Calculations on CrFe3 (Cmmm) with r2SCAN meta-GGA yield an interband contribution to ε2 at 0.5 eV of 60, an interband contribution to ε2 at 0.75 eV of 55, an interband contribution to ε2 at 1 eV of 48, an interband contribution to ε2 at 1.25 eV of 36, an interband contribution to ε2 at 1.5 eV of 31 and an interband contribution to ε2 at 2 eV of 27.

With r2SCAN meta-GGA, we obtain for ErNiC2 (Amm2) an interband contribution to ε2 at 3 eV of 8.3 and an interband contribution to ε2 at 5 eV of 5.5.

Calculations on RhCuSn4 (I41/amd) with r2SCAN meta-GGA yield an interband contribution to ε2 at 3 eV of 13 and an interband contribution to ε2 at 5 eV of 8.3.

With r2SCAN meta-GGA, we obtain for Ca3AgGa2 (Cmmm) an interband contribution to ε2 at 0.5 eV of 35, an interband contribution to ε2 at 0.75 eV of 28, an interband contribution to ε2 at 1 eV of 19, an interband contribution to ε2 at 1.25 eV of 14, an interband contribution to ε2 at 1.5 eV of 11 and an interband contribution to ε2 at 2 eV of 8.1.

With r2SCAN meta-GGA, we obtain for La4PtAl (P21/m) an interband contribution to ε2 at 0.5 eV of 79, an interband contribution to ε2 at 0.75 eV of 59, an interband contribution to ε2 at 1 eV of 42, an interband contribution to ε2 at 1.25 eV of 35, an interband contribution to ε2 at 1.5 eV of 32 and an interband contribution to ε2 at 2 eV of 22.

With r2SCAN meta-GGA, we obtain for W2NiRh (Pmm2) an interband contribution to ε2 at 0.5 eV of 66, an interband contribution to ε2 at 0.75 eV of 59, an interband contribution to ε2 at 1 eV of 51, an interband contribution to ε2 at 1.25 eV of 38, an interband contribution to ε2 at 1.5 eV of 29 and an interband contribution to ε2 at 2 eV of 25.

With r2SCAN+rVV10, we obtain for Cs2AgAuCl6 (Fm-3m) an interband contribution to ε2 at 0.5 eV of 17, an interband contribution to ε2 at 0.75 eV of 3.8, an interband contribution to ε2 at 1 eV of 1.1, an interband contribution to ε2 at 1.25 eV of 2.6, an interband contribution to ε2 at 1.5 eV of 2.0 and an interband contribution to ε2 at 2 eV of 1.4.

With r2SCAN+rVV10, we obtain for Ca2NiSi (R3m) an interband contribution to ε2 at 0.5 eV of 93, an interband contribution to ε2 at 0.75 eV of 24, an interband contribution to ε2 at 1 eV of 22, an interband contribution to ε2 at 1.25 eV of 9.2, an interband contribution to ε2 at 1.5 eV of 8.5 and an interband contribution to ε2 at 2 eV of 8.0.

Calculations on MnAu2 (I4/mmm) with r2SCAN meta-GGA yield an interband contribution to ε2 at 3 eV of 7.7 and an interband contribution to ε2 at 5 eV of 9.4.

With r2SCAN meta-GGA, we obtain for Mg2Pd4In3 (P-3m1) an interband contribution to ε2 at 0.5 eV of 38, an interband contribution to ε2 at 0.75 eV of 14, an interband contribution to ε2 at 1 eV of 7.0, an interband contribution to ε2 at 1.25 eV of 4.9, an interband contribution to ε2 at 1.5 eV of 3.0 and an interband contribution to ε2 at 2 eV of 5.0.

With r2SCAN meta-GGA, we obtain for ScMgPd2Al4 (Amm2) an interband contribution to ε2 at 3 eV of 12 and an interband contribution to ε2 at 5 eV of 6.8.

With r2SCAN meta-GGA, we obtain for ScTe (P63/mmc) an interband contribution to ε2 at 0.5 eV of 66, an interband contribution to ε2 at 0.75 eV of 55, an interband contribution to ε2 at 1 eV of 26, an interband contribution to ε2 at 1.25 eV of 14, an interband contribution to ε2 at 1.5 eV of 8.8 and an interband contribution to ε2 at 2 eV of 3.2.

With r2SCAN meta-GGA, we obtain for Pa3Hg (P4/mmm) an interband contribution to ε2 at 3 eV of 20 and an interband contribution to ε2 at 5 eV of 8.6.

With r2SCAN meta-GGA, we obtain for Mg2Ge (dimagnesium germanide) (Pnma) an interband contribution to ε2 at 0.5 eV of 3.5, an interband contribution to ε2 at 0.75 eV of 1.5, an interband contribution to ε2 at 1 eV of 3.5, an interband contribution to ε2 at 1.25 eV of 9.5, an interband contribution to ε2 at 1.5 eV of 16 and an interband contribution to ε2 at 2 eV of 30.

With r2SCAN meta-GGA, we obtain for MgNi7P2 (I4/mmm) an interband contribution to ε2 at 0.5 eV of 53, an interband contribution to ε2 at 0.75 eV of 38, an interband contribution to ε2 at 1 eV of 42, an interband contribution to ε2 at 1.25 eV of 37, an interband contribution to ε2 at 1.5 eV of 31 and an interband contribution to ε2 at 2 eV of 20.

With r2SCAN+rVV10, we obtain for Sb (elemental antimony) (Pm-3m) an interband contribution to ε2 at 0.5 eV of 47, an interband contribution to ε2 at 0.75 eV of 23, an interband contribution to ε2 at 1 eV of 35, an interband contribution to ε2 at 1.25 eV of 62, an interband contribution to ε2 at 1.5 eV of 23 and an interband contribution to ε2 at 2 eV of 7.4.

Calculations on Mg6HgPb2 (P-62m) with r2SCAN meta-GGA yield an interband contribution to ε2 at 3 eV of 17 and an interband contribution to ε2 at 5 eV of 2.5.

With r2SCAN meta-GGA, we obtain for SrNi9P5 (P63/mmc) an interband contribution to ε2 at 3 eV of 10 and an interband contribution to ε2 at 5 eV of 7.4.

With r2SCAN meta-GGA, we obtain for TiTaCu2Si4 (P4mm) an interband contribution to ε2 at 3 eV of 20 and an interband contribution to ε2 at 5 eV of 14.

Calculations on Zr3RhGa3 (Cmcm) with r2SCAN meta-GGA yield an interband contribution to ε2 at 0.5 eV of 69, an interband contribution to ε2 at 0.75 eV of 39, an interband contribution to ε2 at 1 eV of 34, an interband contribution to ε2 at 1.25 eV of 31, an interband contribution to ε2 at 1.5 eV of 26 and an interband contribution to ε2 at 2 eV of 14.

With r2SCAN meta-GGA, we obtain for SrLa3Ge8 (P-4m2) an interband contribution to ε2 at 3 eV of 14 and an interband contribution to ε2 at 5 eV of 8.7.

Calculations on Y2Ni2In (P4/mbm) with r2SCAN meta-GGA yield an interband contribution to ε2 at 0.5 eV of 72, an interband contribution to ε2 at 0.75 eV of 58, an interband contribution to ε2 at 1 eV of 31, an interband contribution to ε2 at 1.25 eV of 31, an interband contribution to ε2 at 1.5 eV of 22 and an interband contribution to ε2 at 2 eV of 18.

With r2SCAN meta-GGA, we obtain for Ti2RuB2 (P4/mbm) an interband contribution to ε2 at 0.5 eV of 44, an interband contribution to ε2 at 0.75 eV of 40, an interband contribution to ε2 at 1 eV of 34, an interband contribution to ε2 at 1.25 eV of 35, an interband contribution to ε2 at 1.5 eV of 28 and an interband contribution to ε2 at 2 eV of 23.

With r2SCAN+rVV10, we obtain for BaYbCdSbP (Cmc21) an interband contribution to ε2 at 3 eV of 12 and an interband contribution to ε2 at 5 eV of 8.5.

Calculations on Mn3InC (Pm-3m) with r2SCAN meta-GGA yield an interband contribution to ε2 at 0.5 eV of 29, an interband contribution to ε2 at 0.75 eV of 23, an interband contribution to ε2 at 1 eV of 24, an interband contribution to ε2 at 1.25 eV of 22, an interband contribution to ε2 at 1.5 eV of 22 and an interband contribution to ε2 at 2 eV of 18.

With r2SCAN meta-GGA, we obtain for ScNi3 (Pm-3m) an interband contribution to ε2 at 3 eV of 18 and an interband contribution to ε2 at 5 eV of 8.4.

Calculations on In3Sn (Fm-3m) with r2SCAN meta-GGA yield an interband contribution to ε2 at 0.5 eV of 41, an interband contribution to ε2 at 0.75 eV of 39, an interband contribution to ε2 at 1 eV of 40, an interband contribution to ε2 at 1.25 eV of 58, an interband contribution to ε2 at 1.5 eV of 47 and an interband contribution to ε2 at 2 eV of 19.

Calculations on Zr2ZnSb (P21/m) with r2SCAN meta-GGA yield an interband contribution to ε2 at 3 eV of 13 and an interband contribution to ε2 at 5 eV of 10.

Calculations on Mg2ZrZn6 (P6/mmm) with r2SCAN meta-GGA yield an interband contribution to ε2 at 0.5 eV of 89, an interband contribution to ε2 at 0.75 eV of 54, an interband contribution to ε2 at 1 eV of 46, an interband contribution to ε2 at 1.25 eV of 35, an interband contribution to ε2 at 1.5 eV of 27 and an interband contribution to ε2 at 2 eV of 18.

Calculations on TeSeF (P-1) with r2SCAN+rVV10 yield an interband contribution to ε2 at 0.5 eV of 25, an interband contribution to ε2 at 0.75 eV of 14, an interband contribution to ε2 at 1 eV of 10, an interband contribution to ε2 at 1.25 eV of 10, an interband contribution to ε2 at 1.5 eV of 7.0 and an interband contribution to ε2 at 2 eV of 7.2.

With r2SCAN meta-GGA, we obtain for ZrCoPtZn (F-43m) an interband contribution to ε2 at 3 eV of 16 and an interband contribution to ε2 at 5 eV of 10.

Calculations on Rh2InSi (P4/mmm) with r2SCAN meta-GGA yield an interband contribution to ε2 at 3 eV of 12 and an interband contribution to ε2 at 5 eV of 7.9.